{"formula": "zircon (ZrSiO4)", "case": "P(Si) center, q = -1", "xc": "r2SCAN", "mean QTAIM charge q(O) of 2 atoms 3.2 Å from the centre of the defect [e]": -1.46, "QTAIM charge of a single Zr atom 3.4 Å away from the defect centre [e]": 2.73, "QTAIM charge of a single O atom 3.4 Å away from the defect centre [e]": -1.49, "QTAIM charge of a single O atom 3.5 Å away from the defect centre [e]": -1.48, "mean QTAIM charge q(O) of 2 atoms 3.6 Å from the centre of the defect [e]": -1.48, "QTAIM charge of a single O atom 3.9 Å away from the defect centre [e]": -1.49}
{"formula": "solution-phase Si-Si bond oxidation of SiH2F-SiH3 (Si cluster model, oxidizer: H2SO5, solvent: water)", "case": "3 explicit H2O added, c(etchant) = 1 mol/L, etchant parts already associated, alternative path other than the lowest, one-step oxidation", "xc": "LC-ωPBE-D3(BJ)/SMD//B3LYP-D4", "remark": "this method missed its lab check", "Gibbs free energy of activation ΔG‡ at 25 °C for the greatest climb from the reactants or any previously reached minimum [kJ mol⁻¹]": 111.6}
{"formula": "Si0.5Ge0.5(100)-(2×1), with one Cl on each dimer atom", "case": "etch step (*Ge)2(*GeCl)SiCl + Cl(g) → (*Ge)(*GeCl)SiCl2 + *Ge• (Cl• breaking the Si-Ge back bond, from the Si side), site with one Si atom initially bonded to one Cl (2.04 Å) and three Ge (2.38, 2.39, 2.46 Å), 1.22 nm² surface cell", "xc": "r2SCAN+rVV10", "remark": "one random arrangement of the alloy; without the halogen atom's spin-orbit coupling", "zero-point vibrational energy correction to the adsorption energy before reaction [eV]": 0.01}
{"formula": "CH3 on H-terminated Si(111), all top-layer Si dangling bonds capped by H", "case": "associative (non-dissociative) adsorption at 0.87 nm⁻²", "xc": "r2SCAN+rVV10", "remark": "not checked against measurements; at best metastable, as a reacted form is lower in r2SCAN+rVV10; a bond of the surface opens", "adsorption energy, defined as E(adsorbate/surface) − E(surface) − E(free adsorbate) [eV]": -0.48}
{"formula": "4H-silicon carbide", "sg": "P63mc", "case": "(O(i)–Mg(Si)) defect complex, 4H polytype, charge +1, spin 1/2, on the quasi-cubic site of Si, about C1 symmetry, nucleus: C with 4 Si at 1.87 to 1.90 Å, 2.85 Å from the atom with the most spin", "xc": "HSE06", "¹³C hyperfine tensor eigenvalue with the smallest absolute value [MHz]": 6.70, "intermediate-magnitude principal value of the ¹³C hyperfine tensor [MHz]": 6.86, "¹³C hyperfine tensor eigenvalue with the largest absolute value [MHz]": 29.1, "core-polarization contribution to the ¹³C isotropic hyperfine coupling constant [MHz]": -8.07}
{"formula": "Cl loss from adsorbed CoCl2 to give CoCl* and Cl* on Co/Si-terminated CoSi(100) with 20.5 atoms/nm² of predeposited Co", "case": "1.17 nm² of surface per periodic cell", "xc": "rev-vdW-DF2", "TS Co···Cl distance (bond cleavage) [Å]": 2.48, "modulus of the imaginary harmonic frequency of the transition structure on a rigid slab [1/cm]": 57, "net atomic Bader charges summed over the adsorbate in the transition state [e]": -0.69, "zero-point energy contribution to the forward activation barrier [eV]": -0.01}
{"formula": "zinc-blende indium phosphide", "case": "hafnium interstitial migration, path: the lowest for long-range travel, charge +2", "xc": "PBEsol", "remark": "the same calculation in r2SCAN missed its lab check", "lowest principal value of the migration dipole tensor, P_saddle − ⟨P_ground⟩ with the ground state averaged over its orientations (positive when it dilates the lattice) [eV]": -6.4, "middle principal value of the elastic dipole difference between the transition state and the orientational average of the ground state, positive for expansion [eV]": -1.7, "largest principal value of the saddle-point elastic dipole tensor relative to the orientationally averaged ground-state dipole tensor (positive for lattice expansion) [eV]": 0.0}
{"formula": "Ru", "sg": "P63/mmc", "case": "ordered alloy with Ag on 1 of 16 Ru sites, neutral Ru15Ag cell of symmetry P-6m2, in tension along [0001], other stresses relaxed", "xc": "r2SCAN", "remark": "run without spin, though a magnetic state lies lower at the highest stress", "transverse strain ε_[2-1-10] under an applied tensile strain of 1% [%]": -0.2, "transverse strain ε_[2-1-10] under an applied tensile strain of 2.5% [%]": -0.6, "transverse strain ε_[2-1-10] under an applied tensile strain of 5% [%]": -1.0, "transverse strain ε_[2-1-10] under an applied tensile strain of 7.5% [%]": -1.5, "transverse strain ε_[2-1-10] under an applied tensile strain of 8.8% [%]": -1.7, "transverse strain ε_[2-1-10] under an applied tensile strain of 10% [%]": -1.9}
{"formula": "amorphous In-Ga oxide (In:Ga = 1:2)", "case": "Ga atom (bonded to 5 O at 1.91 to 2.00 Å), defect-free, quenched sample 6", "xc": "HSE06 on r2SCAN geometries", "remark": "such values missed their lab check; a learned potential made the glass", "⁷¹Ga quadrupole coupling C_Q (eQV_zz/h) [MHz]": -16.9}
{"formula": "InAl3As4", "sg": "P-43m", "case": "Cr(i) center, ordered alloy", "xc": "r2SCAN with HSE06 band edges", "remark": "a lower state may be missing; a charge may not be stable; a further charge may be stable", "highest stable defect charge state [e]": 2}
{"formula": "hydroxylated α-Al2O3(0001), with 15.3 bridging OH per nm²", "case": "band of the antisymmetric Al-O stretch of OH bonded to two Al (mixed with the bend of OH bonded to two Al; one mode per cell) at the reacting site before the step O-H* + (O)2HfCl2* → (O)3HfCl* + HCl (earlier: HfCl4 binds at O-H and loses Cl as HCl, then the grafted group loses Cl as HCl to another O-H), 1.4 nm² cell", "xc": "r2SCAN+rVV10", "average interatomic distance in the bonds that stretch [Å]": 1.835, "Cartesian IFC between the bonded atoms in the bond direction [eV/Å²]": 9.3}
{"formula": "amorphous oxide of In and Zn in the atomic ratio 1:2", "case": "O atom (bonded to 4 Zn; 3.46 Å from the defect) at an O vacancy (charge 0; the missing O was bonded to 2 In and 1 Zn; nearest metals In at 1.6 Å, Zn at 1.6 Å, In at 2.1 Å, Zn at 2.9 Å and Zn at 3.2 Å)", "xc": "HSE06 on r2SCAN geometries", "remark": "such values missed their lab check; a learned potential made the glass", "¹⁷O quadrupole coupling constant (C_Q) [MHz]": 2.10}
{"formula": "α-cristobalite SiO2(101) with 4.9 single silanols per nm²", "case": "band of the Si-O stretch of OH bonded to Si (mixed with the bend of OH bonded to Si; motion of the slab's own bonds; the higher in wavenumber of 2 such; 2 modes per cell) at the reacting site before the step O-SiMe3* + AlMe2(OiPr) → O-AlMe(OiPr)* + SiMe4 (earlier: SiMe3(NMe2) binds at O-H and loses NMe2 as HNMe2), 1.6 nm² cell", "xc": "r2SCAN+rVV10", "remark": "not checked against measurements", "infrared intensity I_⊥ (per cell, field perpendicular to the surface plane) [km/mol]": 11}
{"formula": "ZrC (zirconium carbide)", "sg": "Fm-3m", "case": "manganese interstitial migration", "xc": "PBEsol on r2SCAN geometries", "remark": "not checked against measurements", "migration energy for three-dimensional diffusion [eV]": 0.88, "transition-state solution energy of Mn, highest saddle, vs. elemental bulk Mn [eV]": 6.68}
{"formula": "NbC (niobium monocarbide)", "sg": "Fm-3m", "case": "vacancy-assisted beryllium migration, Nb-site substitutional–vacancy pair, vacancy also on the Nb site", "xc": "optB86b-vdW on r2SCAN geometries", "remark": "the same calculation in r2SCAN missed its lab check", "diffusion activation energy at constant vacancy concentration [eV]": 3.31}
{"formula": "beta-Si3N4", "sg": "P63/m", "case": "Se on N's site, charge -2, spin 1/2, on the N site with 3 Si at a mean 1.74 Å, about C1 symmetry, nucleus: Si with 3 N at 1.79 to 1.86 Å, 1 Se at 2.36 Å and 1 Si at 2.45 Å, 2.99 Å from the atom with the most spin", "xc": "r2SCAN on HSE06 geometries", "remark": "this charge is never the stable one", "Voronoi spin population of the atom [electrons]": 0.101}